Simulation summary

crystal; symmetry; case; theory; remark; result
ZrO2 in the polar orthorhombic Pca2_1 structure with Ce replacing 12.5% of the cations, the dopants filling adjacent (001) cation planes of the polar phase in turn; -; uniform switching with interconversion of polar and spacer layers, Zr28Ce4O64 supercell, no external stress; DFT-r2SCAN; "the same calculation in r2SCAN+rVV10 missed its lab check; real films switch at far lower fields"; "intrinsic coercive field from the path's steepest slope (forward) 5.2 MV/cm; intrinsic coercive field from the path's steepest slope (backward) 5.2 MV/cm"
a-Si3N4 with 4.3 NH2/nm² and 4.3 NH/nm²; -; "bis(2,4-dimethylpentadienyl)ruthenium adsorbed on a full inhibitor layer of acetylacetone (enol) (bound by Hacac + NH2* → C5H7O2* + NH3; 3.4 per nm²), less one molecule per cell,, cell footprint 1.16 nm²"; ωB97M-V//r2SCAN+rVV10; "not checked against measurements; one patch of a glass that a learned potential made; the slab has a lower form"; molecular adsorption energy (negative if bound) -0.97 eV
Ir(111), with a quarter layer of O in fcc hollows (2×2); -; "surface O atom (bonded to 2 Ir, and to Ru of the adsorbate; 0.4 Å above the adsorbate-free surface's top heavy atom) beside the adsorbed product of the step RuCp2 → Ru(C5H5)* + C5H5*, coverage 0.98 per nm²"; PBEsol ΔSCF on r2SCAN+rVV10 geometries; "its lab check passed, but had no case like this; the product may have lower forms"; core-level O 1s binding energy (from the Fermi level, calibrated to one measured line) 530.20 eV
a-Al2O3 slab with 7.2 surface OH per nm²; -; "reaction MoCl5 → MoCl4* + Cl* at a full inhibitor layer of aniline (bound by aniline + OH* → C6H6N* + H2O; 4.5 per nm²), A = 1.11 nm², P = 10 Pa"; transition-state theory on optB88-vdW//r2SCAN+rVV10; "not checked against measurements; a structure isn't fully relaxed; from a constrained structure, not a true saddle; one patch of a glass that a learned potential made; the final products' energy is unknown; the slab has a lower form; with estimated vibrations"; "log10 of the net rate per site in s⁻¹, ignoring competing reactions (250 °C) -34.3; log10 of the net rate per site in s⁻¹, ignoring competing reactions (400 °C) -27.2; log10 of the net rate per site in s⁻¹, ignoring competing reactions (550 °C) -22.7"
oxidation of the Ge–Te bond in the GeTe cluster model GeH2(OH)-TeGeH3 by H2O2 in aqueous solution; -; stepwise oxidation mechanism, 3 additional explicit waters, etchant concentration 1 mol/L; ωB97M-V/SMD//B3LYP-D4; "this method missed its lab check; probably too high, as this functional overestimates saddles with a long O-O bond"; Gibbs energy of the first transition state relative to the separated reactants (Te-O forms, O-O breaks and H transfer, 25 °C) 121.7 kJ/mol
paratellurite (TeO2); -; yttrium at the tellurium position (YTe), optimal growth conditions for doping, Y at -9 eV and Te at -0.97 eV on a chemical-potential scale where the pure elements are 0; r2SCAN with HSE06 band edges; "not converged with the cell's size; not checked against measurements"; "formation energy with Fermi level at valence band top (charge +2) 0.25 eV; formation energy with Fermi level at valence band top (charge -1) 3.05 eV; formation energy with Fermi level in mid gap 0.96 eV"
Sn-doped BaTiO3 perovskite (1 Sn replacing Ti per 8 f.u.); -; unstressed R3m structure, pseudo-cubic axes ordered a ≤ b ≤ c; DFT (LDA); "the same calculation in r2SCAN+rVV10 missed its lab check; the cell is polar, so this may be a frozen ferroelectric's response"; "soft-mode frequency along a 147 cm-1; soft-mode frequency along b 147 cm-1; soft-mode frequency along c 147 cm-1; soft-mode share of the ionic permittivity along a 0.22; soft-mode share of the ionic permittivity along b 0.22; soft-mode share of the ionic permittivity along c 0.22"
bare TiN(100) surface; -; "reaction Mo(MeCp)(CO)2(NO) → Mo(MeCp)(CO)2(NO)* (between the inhibitors; Mo(MeCp)(CO)2(NO) = dicarbonyl(methylcyclopentadienyl)(nitrosyl)molybdenum) at a full inhibitor layer of acetylacetone (enol) (bound by Hacac → C5H7O2* + ½ H2; 3.4 per nm²), less one molecule per cell,, A = 1.78 nm², P = 10 Pa"; transition-state theory on r2SCAN+rVV10; "not checked against measurements; from a constrained structure, not a true saddle; the top may be a constrained point on the way into the layer; with estimated vibrations"; "log10 of the net rate per site in s⁻¹, ignoring competing reactions (150 °C) -2.0; log10 of the net rate per site in s⁻¹, ignoring competing reactions (250 °C) -2.2; log10 of the net rate per site in s⁻¹, ignoring competing reactions (350 °C) -2.3"
atomic Br adsorbed on Si-terminated TaSi2(10-12); -; -; detailed balance with unit sticking on RPBE//rev-vdW-DF2; the same calculation in rev-vdW-DF2 missed its lab check on binding energies; "log10 of the desorption rate constant in s⁻¹ (200 °C) -13.3; log10 of the desorption rate constant in s⁻¹ (300 °C) -8.5; log10 of the desorption rate constant in s⁻¹ (400 °C) -5.2"
F⁻-promoted hydrolytic cleavage of the Si–N bond of SiF3-NHSiH3 (a cluster representing silicon nitride) in water; -; 1 M etchant, 3 more waters treated explicitly, associative channel; LC-ωPBE-D3(BJ)/SMD//B3LYP-D4; this method missed its lab check; "Gibbs energy of the reactant complex relative to the separated reactants (25 °C) 19.2 kJ/mol; Gibbs energy of the first transition state relative to the separated reactants (Si-F forms, 25 °C) 25.4 kJ/mol; Gibbs energy of the first intermediate relative to the separated reactants (adduct, 25 °C) -27.2 kJ/mol; Gibbs energy of the second transition state relative to the separated reactants (Si-O forms, 25 °C) 5.3 kJ/mol; Gibbs energy of the second intermediate relative to the separated reactants (adduct, 25 °C) -2.1 kJ/mol; Gibbs energy of the third transition state relative to the separated reactants (2 H transfers, 25 °C) 8.2 kJ/mol"
aqueous cleavage of the Si-O bond of SiF3-OSi(CH3)3 (a cluster model of a silylated oxide or low-k film) by H3PO4; -; 1 M etchant, 3 more waters treated explicitly, associative channel; PBE0-D3(BJ)/SMD//B3LYP-D4; this method missed its lab check; "Gibbs energy of the fourth transition state relative to the separated reactants (Si-O breaks, 25 °C) 55.6 kJ/mol; Gibbs energy of the product complex relative to the separated reactants (25 °C) 34.8 kJ/mol"
product complex of the gas-phase reaction Hf(CH3O)3Cp + SiH3OH → Hf(OSiH3)(CH3O)2Cp + CH3OH; -; "singlet; second reactant: a molecular model of a lone silanol, in its smallest model; surface modeled: silica"; PBE0-D3(BJ)//ωB97X-D3(BJ); not checked against measurements; enthalpy at 298 K relative to the separated reactants -57.0 kJ/mol
otherwise H-terminated Si(110); -; reaction GeH3SiH3(g) → GeH3* + SiH3* (dissociative adsorption) at two bonded surface atoms (bare Si and bare Si), calculated in a cell of 1.25 square nanometers; r2SCAN+rVV10; so low a frequency is only rough; lower bound on the transition state's imaginary frequency 127 cm-1
bare (110)-oriented tungsten surface; -; "surface W atom (bonded to 10 W, and to 2 C and Ru of the adsorbate; level with the adsorbate-free surface's top heavy atom) beside reacted tricarbonyl(2,3-dimethylbutadiene)ruthenium (split into C8H10O2Ru (on W) and CO (on W)), surface coverage 0.88 nm⁻²"; PBEsol ΔSCF on r2SCAN+rVV10 geometries; "its lab check passed, but had no case like this; other products may be lower"; "core-level W 4f7/2 binding energy (from the Fermi level, calibrated to one measured line) 31.21 eV; core-level W 4f7/2 binding-energy shift (relative to the substrate's own line) -0.18 eV"
zinc-blende GaAs; F-43m, #216; interstitial silicon (Si_i), lowest-energy state along the hop path; DFT-PBEsol; the same calculation in r2SCAN missed its lab check; "lowest principal value of the elastic dipole (positive if it expands the crystal) (charge +2, Fermi level at the valence band top) 7.8 eV; middle principal value of the elastic dipole (positive if it expands the crystal) (charge +2, Fermi level at the valence band top) 9.0 eV; highest principal value of the elastic dipole (positive if it expands the crystal) (charge +2, Fermi level at the valence band top) 9.0 eV"
2H-WS2; P63/mmc, #194; nitrogen–vacancy complex (NS–VS), 2H polytype, at the measured lattice, charge -1, atom: W with 1 N at 1.99 Å and 4 S at 2.39 to 2.41 Å, 2.0 Å from the defect; HSE06 ΔSCF on r2SCAN geometries; such values missed their lab check, which had only other elements; core-level W 4f binding-energy shift (relative to the perfect crystal) -0.45 eV